an isolated pair of neutral Rb and Os atoms, lowest electronic state found, positive if the Os end is positive by scalar-relativistic r2SCAN -> dipole moment at a separation of 0.8 Å -0.31 D, dipole moment at a separation of 0.9 Å -0.77 D, dipole moment at a separation of 1 Å -0.58 D, dipole moment at a separation of 1.1 Å -0.12 D, dipole moment at a separation of 1.2 Å 0.07 D, dipole moment at a separation of 1.3 Å -0.02 D
gaseous As(OEt)3 by PBE0-D3(BJ) -> dipole moment 1.46 D, orbital energy of the HOMO -7.42 eV, calculated E$_{gap}$ (HOMO-LUMO) 7.23 eV, zero-point vibrational energy (ZPVE) 556.2 kJ/mol, standard-state entropy at 298 K 501 J/(mol K), wavenumber of the strongest IR-active mode in the harmonic approximation 1093 1/cm
gaseous PH2(tBu) by PBE0-D3(BJ) -> dipole moment 1.31 D, orbital energy of the HOMO -7.04 eV, calculated E$_{gap}$ (HOMO-LUMO) 6.76 eV, zero-point vibrational energy (ZPVE) 365.6 kJ/mol, standard-state entropy at 298 K 341 J/(mol K), wavenumber of the strongest IR-active mode in the harmonic approximation 3105 1/cm
gaseous Ga(mmp), mmp: 1-methoxy-2-methyl-2-propoxo by PBE0-D3(BJ) -> dipole moment 3.04 D, orbital energy of the HOMO -6.34 eV, calculated E$_{gap}$ (HOMO-LUMO) 5.64 eV, zero-point vibrational energy (ZPVE) 415.9 kJ/mol, standard-state entropy at 298 K 419 J/(mol K), wavenumber of the strongest IR-active mode in the harmonic approximation 1007 1/cm
gaseous Mg(SiMe3)2 by PBE0-D3(BJ) -> dipole moment 0.00 D, orbital energy of the HOMO -5.46 eV, calculated E$_{gap}$ (HOMO-LUMO) 4.40 eV, zero-point vibrational energy (ZPVE) 582.4 kJ/mol, standard-state entropy at 298 K 550 J/(mol K), wavenumber of the strongest IR-active mode in the harmonic approximation 848 1/cm
an isolated pair of neutral Ne and V atoms, lowest electronic state found, positive if the V end is positive by scalar-relativistic r2SCAN -> dipole moment at a separation of 0.9 Å -1.86 D, dipole moment at a separation of 1 Å -2.26 D, dipole moment at a separation of 1.1 Å -2.27 D, dipole moment at a separation of 1.2 Å -2.08 D, dipole moment at a separation of 1.3 Å -3.12 D, dipole moment at a separation of 1.4 Å -2.79 D
single gas-phase pair of neutral Br and Sb atoms, μ < 0 if Sb is δ−, lowest-energy electronic solution found by scalar-relativistic r2SCAN -> dipole moment at a separation of 0.3 Å -3.54 D, dipole moment at a separation of 0.35 Å -3.08 D, dipole moment at a separation of 0.4 Å 0.17 D, dipole moment at a separation of 0.45 Å -3.19 D, dipole moment at a separation of 0.5 Å -1.35 D, dipole moment at a separation of 0.6 Å -1.78 D
gaseous Mo(SiH3O)(OH)F2 by ωB97X-D3(BJ) -> dipole moment 1.29 D
gaseous IrBr4 by PBE0-D3(BJ) (remark: a ground state's spin is unsure) -> dipole moment 0.00 D, orbital energy of the HOMO -7.43 eV, calculated E$_{gap}$ (HOMO-LUMO) 2.71 eV, zero-point vibrational energy (ZPVE) 7.9 kJ/mol, standard-state entropy at 298 K 427 J/(mol K), wavenumber of the strongest IR-active mode in the harmonic approximation 263 1/cm
single gas-phase pair of neutral He and Se atoms, μ < 0 if Se is δ−, lowest-energy electronic solution found by scalar-relativistic r2SCAN -> dipole moment at a separation of 2.2 Å -0.44 D, dipole moment at a separation of 2.4 Å -0.29 D, dipole moment at a separation of 2.6 Å -0.19 D, dipole moment at a separation of 2.8 Å -0.12 D
single gas-phase pair of neutral Sc and Ga atoms, μ < 0 if Ga is δ−, lowest-energy electronic solution found by scalar-relativistic r2SCAN -> dipole moment at a separation of 1.1 Å -6.77 D, dipole moment at a separation of 1.2 Å -6.72 D, dipole moment at a separation of 1.3 Å -6.71 D, dipole moment at a separation of 1.4 Å -6.73 D, dipole moment at a separation of 1.5 Å -6.78 D, dipole moment at a separation of 1.6 Å -6.85 D
gaseous NbF3Cl2, name: dichlorotrifluoroniobium by ωB97M-V without VV10//ωB97X-D3(BJ) -> dipole moment 0.63 D
single gas-phase pair of neutral P and Rh atoms, μ < 0 if Rh is δ−, lowest-energy electronic solution found by scalar-relativistic r2SCAN -> dipole moment at a separation of 1.1 Å 2.45 D, dipole moment at a separation of 1.2 Å -0.46 D, dipole moment at a separation of 1.3 Å 0.10 D, dipole moment at a separation of 1.4 Å -0.59 D, dipole moment at a separation of 1.5 Å -0.21 D, dipole moment at a separation of 1.6 Å 0.09 D
an isolated pair of neutral Al and Se atoms, lowest electronic state found, positive if the Se end is positive by scalar-relativistic r2SCAN -> dipole moment at a separation of 0.2 Å -0.32 D, dipole moment at a separation of 0.25 Å -0.14 D, dipole moment at a separation of 0.3 Å -0.14 D, dipole moment at a separation of 0.35 Å -1.74 D, dipole moment at a separation of 0.4 Å 0.35 D, dipole moment at a separation of 0.45 Å 0.49 D
an isolated pair of neutral Ru and Te atoms, lowest electronic state found, positive if the Te end is positive by scalar-relativistic r2SCAN -> dipole moment at a separation of 0.8 Å 2.56 D, dipole moment at a separation of 0.9 Å 1.88 D, dipole moment at a separation of 1 Å 1.56 D, dipole moment at a separation of 1.1 Å 0.82 D, dipole moment at a separation of 1.2 Å 0.91 D, dipole moment at a separation of 1.3 Å 0.73 D
an isolated pair of neutral Cr and In atoms, lowest electronic state found, positive if the In end is positive by scalar-relativistic r2SCAN -> dipole moment at a separation of 2 Å -1.36 D, dipole moment at a separation of 2.2 Å -1.60 D, dipole moment at a separation of 2.4 Å -0.88 D, dipole moment at a separation of 2.6 Å -0.89 D
single gas-phase pair of neutral Rb and Pb atoms, μ < 0 if Pb is δ−, lowest-energy electronic solution found by scalar-relativistic r2SCAN -> dipole moment at a separation of 1.4 Å -6.64 D, dipole moment at a separation of 1.5 Å -6.86 D, dipole moment at a separation of 1.6 Å -6.97 D, dipole moment at a separation of 1.8 Å -7.04 D, dipole moment at a separation of 2 Å -7.09 D, dipole moment at a separation of 2.2 Å -7.24 D
single gas-phase pair of neutral Cl and Pt atoms, μ < 0 if Pt is δ−, lowest-energy electronic solution found by scalar-relativistic r2SCAN -> dipole moment at a separation of 0.3 Å 1.03 D, dipole moment at a separation of 0.35 Å 1.94 D, dipole moment at a separation of 0.4 Å 2.48 D, dipole moment at a separation of 0.45 Å 2.69 D, dipole moment at a separation of 0.5 Å 2.48 D, dipole moment at a separation of 0.6 Å 1.47 D
gaseous P(O)H, name: hydridooxophosphorus by ωB97M-V without VV10//ωB97X-D3(BJ) -> dipole moment 2.41 D
gaseous BMe2(NCO), name: (isocyanato)dimethylborane by ωB97M-V without VV10//ωB97X-D3(BJ) -> dipole moment 2.09 D
gaseous HfBr(OMe)3 by PBE0-D3(BJ) -> dipole moment 3.70 D, orbital energy of the HOMO -7.79 eV, calculated E$_{gap}$ (HOMO-LUMO) 7.35 eV, zero-point vibrational energy (ZPVE) 328.6 kJ/mol, standard-state entropy at 298 K 506 J/(mol K), wavenumber of the strongest IR-active mode in the harmonic approximation 1223 1/cm
gaseous ZnMePh by PBE0-D3(BJ) -> dipole moment 0.15 D, orbital energy of the HOMO -7.14 eV, calculated E$_{gap}$ (HOMO-LUMO) 6.49 eV, zero-point vibrational energy (ZPVE) 329.9 kJ/mol, standard-state entropy at 298 K 375 J/(mol K), wavenumber of the strongest IR-active mode in the harmonic approximation 681 1/cm
gaseous Sn(CH2SiMe3)Cl3, name: trichloro(trimethylsilylmethyl)tin by ωB97M-V without VV10//ωB97X-D3(BJ) -> dipole moment 4.05 D
gaseous Cu(hfac)2, hfac: hexafluoroacetylacetonate by PBE0-D3(BJ) -> electric dipole moment 0.01 D, E(HOMO) -8.12 eV, calculated ΔE$_{HOMO}$-LUMO 4.75 eV, zero-point vibrational energy (ZPVE) 356.3 kJ/mol, S$_m$° (T = 298 K) 714 J/(mol K)